First-principles data

Formula; Case; Functional; Remark; Result
wurtzite-type AlN with zinc substituted on 25% and vanadium on 12.5% of the cation sites; cell and ions relaxed to zero stress, single Al30Zn12V6N48 SQS cell; r2SCAN+rVV10; not checked against measurements; "unit-cell dimension a 3.148 Å; unit-cell edge c 5.047 Å"
β-Si3N4(0001) with Cl and NH coverages of 6.0 and 6.0 nm⁻²; etch step (*N)2(*NH)SiCl + HF(g) + NH3(g) → (*N)2(*NH)SiF + HCl(g) + NH3(g) (HF replacing Cl, with NH3 as the proton's relay), A_cell = 1.50 nm²; r2SCAN+rVV10; the saddle covers only a later part of the step; "Si-F distance at the transition state (a bond that the reaction forms) 1.74 Å; N-H distance at the transition state (a bond that the reaction forms) 1.06 Å; Cl-H distance at the transition state (a bond that the reaction forms) 2.94 Å; scissile F–H bond length in the transition structure 1.50 Å; scissile N–H bond length in the transition structure 1.02 Å; scissile Si–Cl bond length in the transition structure 2.51 Å"